Simulation summary

r²SCAN+U predicts that UGaRbBr6 (space group P-31c, trigonal) has a VBM offset between the two spin channels of 0.26 eV and a CBM offset between the two spin channels of 0.99 eV.